{"formula": "OSe7Zr5", "sg": "R3m", "xc": "DFT (r2SCAN)", "theoretical density [g/cc]": 5.593, "average nearest-neighbor distance ⟨dNN⟩ [Å]": 2.505, "unit-cell edge length a [Å]": 7.401, "unit-cell edge length c [Å]": 19.25, "average distance from O to its 3 nearest neighbors [Å]": 2.125, "average distance from Se to its 3 nearest neighbors [Å]": 2.702}
{"formula": "Be2S3TeZn2", "sg": "Cm", "xc": "DFT-PBEsol", "theoretical density [g/cc]": 4.176, "average nearest-neighbor distance ⟨dNN⟩ [Å]": 2.182, "unit-cell edge length a [Å]": 12.38, "b lattice parameter [Å]": 3.752, "unit-cell edge length c [Å]": 6.482, "interaxial angle β in the conventional cell [degrees]": 100.2}
{"formula": "BiNi2P2Sb", "sg": "P21", "xc": "DFT (r2SCAN)", "theoretical density [g/cc]": 8.145, "average nearest-neighbor distance ⟨dNN⟩ [Å]": 2.401, "unit-cell edge length a [Å]": 5.922, "b lattice parameter [Å]": 5.932, "unit-cell edge length c [Å]": 5.923, "interaxial angle β in the conventional cell [degrees]": 91.51}
{"formula": "Ce3In4LaPt16", "sg": "P-43m", "xc": "DFT (r2SCAN)", "theoretical density [g/cc]": 15.41, "average nearest-neighbor distance ⟨dNN⟩ [Å]": 2.834, "unit-cell edge length a [Å]": 7.642, "average distance from Ce to its 16 nearest neighbors [Å]": 3.195, "average distance from La to its 16 nearest neighbors [Å]": 3.233}
{"formula": "Nb8RuIr3Co12", "sg": "R-3m", "xc": "DFT (r2SCAN)", "theoretical density [g/cc]": 11.10, "average nearest-neighbor distance ⟨dNN⟩ [Å]": 2.526, "unit-cell edge length a [Å]": 9.522, "unit-cell edge length c [Å]": 12.17, "average distance from Ir to its 6 nearest neighbors [Å]": 2.454, "average distance from Ru to its 6 nearest neighbors [Å]": 2.436}
{"formula": "Ba2Bi2CaSr", "sg": "P-4m2", "xc": "DFT (r2SCAN)", "theoretical density [g/cc]": 5.502, "average nearest-neighbor distance ⟨dNN⟩ [Å]": 3.551, "average distance from Ca to its 8 nearest neighbors [Å]": 3.552, "average distance from Sr to its 8 nearest neighbors [Å]": 3.552}
{"formula": "PbCd2HgSe4", "sg": "I-42m", "xc": "DFT-PBEsol", "theoretical density [g/cc]": 6.377, "average nearest-neighbor distance ⟨dNN⟩ [Å]": 2.688, "unit-cell edge length a [Å]": 6.273, "unit-cell edge length c [Å]": 12.55, "average distance from Cd to its 4 nearest neighbors [Å]": 2.654, "average distance from Hg to its 4 nearest neighbors [Å]": 2.665}
{"formula": "Al2AsGa4N2P3", "sg": "P1", "xc": "DFT (r2SCAN)", "theoretical density [g/cc]": 4.258, "average nearest-neighbor distance ⟨dNN⟩ [Å]": 2.128, "unit-cell edge length a [Å]": 6.287, "b lattice parameter [Å]": 6.298, "unit-cell edge length c [Å]": 6.323, "average distance from Ga to the nearest atom [Å]": 2.048}
{"formula": "Ga4Ni8VZr3", "sg": "Pm-3m", "xc": "DFT (r2SCAN)", "theoretical density [g/cc]": 8.281, "average nearest-neighbor distance ⟨dNN⟩ [Å]": 2.503, "unit-cell edge length a [Å]": 5.992, "average distance from V to its 8 nearest neighbors [Å]": 2.406, "average distance from Zr to its 8 nearest neighbors [Å]": 2.664}
{"formula": "CrMn5", "sg": "Amm2", "xc": "DFT-PBEsol", "theoretical density [g/cc]": 8.616, "average nearest-neighbor distance ⟨dNN⟩ [Å]": 2.434, "unit-cell edge length a [Å]": 4.012, "b lattice parameter [Å]": 2.452, "unit-cell edge length c [Å]": 12.80, "average distance from Mn to its 12 nearest neighbors [Å]": 2.455}
{"formula": "C6Hf5Nb4", "sg": "P1", "xc": "DFT-PBEsol", "theoretical density [g/cc]": 10.88, "average nearest-neighbor distance ⟨dNN⟩ [Å]": 2.192, "unit-cell edge length a [Å]": 5.524, "b lattice parameter [Å]": 5.569, "unit-cell edge length c [Å]": 7.764, "average distance from Hf to its 3 nearest neighbors [Å]": 2.255}
{"formula": "AgO6Pd2Pt", "sg": "Cmmm", "xc": "DFT (r2SCAN)", "theoretical density [g/cc]": 8.798, "average nearest-neighbor distance ⟨dNN⟩ [Å]": 2.020, "unit-cell edge length a [Å]": 7.278, "b lattice parameter [Å]": 10.24, "unit-cell edge length c [Å]": 3.099, "average distance from Pt to its 4 nearest neighbors [Å]": 1.965}